Calculated properties

* aqueous [Ge(C6H4NO2)(OH)5]²⁻, octahedral, singlet, ligand bound by 1 carboxyl O; ligand, in any protonation state: picolinate: B3LYP-D4/C-PCM with 12 explicit outer waters mean length of the Ge–O bonds to the ligand's carboxyl donors 2.053 angstrom, mean germanium–oxygen distance for coordinated OH⁻ 1.896 angstrom, number of solute–outer water hydrogen bonds with the solute as donor 4, number of solute–outer water hydrogen bonds with the solute as acceptor 10